Calculated properties

* Sc$_2$InGaSe$_6$ (P$\bar{3}$m1, trigonal): PBE enthalpy of formation -0.89 eV per atom
* BiSbSeTe$_2$ (R3m, rhombohedral): PBE+D3(BJ) average volume per atom 30.7 Å3/atom
* Li$_3$AuO$_2$ (R$\bar{3}$c, rhombohedral): PBE theoretical bandgap 3.15 eV
* beta′-NbRu: r2SCAN (remark: doubtful: it includes the strain energy of another functional's geometry) enthalpy of formation -0.23 eV per atom
* InGaPAs (P$\bar{4}$m2, tetragonal): PBEsol (remark: without LO-TO splitting) highest Γ-point phonon frequency 339 cm-1
* PbSnTe$_3$ (R3m, rhombohedral): LDA density of electronic states g(E) within roughly 0.2 eV on either side of the Fermi level 0.543 states/eV per atom
* ordered Si$_{0.5}$Ge$_{0.375}$Sn$_{0.125}$ (Pm, monoclinic), +2% biaxial strain in the (001) plane, other dimensions held: PET-OMat-S (machine-learned potential) E$_{strained}$ − E$_{unstrained}$ 9.172 meV/atom, direction-averaged in-plane stress σ$_{ip}$ (positive for tension) 3.012 GPa
* t-hafnium dioxide, +1.2% uniaxial strain along [001]: WC theoretical minimum vertical band gap 4.613 eV; vs experiment: unstrained HfO2 (phase not stated): smallest direct gap = 5.9 eV
* MgCd$_2$ZnTe$_4$ (I$\bar{4}$, tetragonal), -1% biaxial strain in the (001) plane: PBE electron band mass 0.10 m_e
* HfSiC$_2$ (Cm, monoclinic), on the lattice of TiSiC2: PBEsol mean distance to the closest neighbouring atom 1.903 Å, average nearest-neighbor distance at the 4-coordinate Hf site 2.070 Å
* TiCu (P$\bar{6}$m2, hexagonal): EAM (force field) (remark: doubtful: it relaxed to a cell whose proportions differ from the given one's by over 8%) Voigt–Reuss–Hill shear modulus 33.45 GPa, E$_{Hill}$ 89.96 GPa, elastic tensor component C$_{11}$ 137.1 GPa, elastic tensor component C$_{12}$ 93.72 GPa, elastic tensor component C$_{13}$ 55.79 GPa, elastic tensor component C$_{33}$ 184.5 GPa; vs experiment: TiCu (amorphous): Young's modulus = 98.6 GPa (metallic glass)
* Sc2Cr9IrPt2 (Cmcm): PBE maximum site-projected spin moment 0.000 μB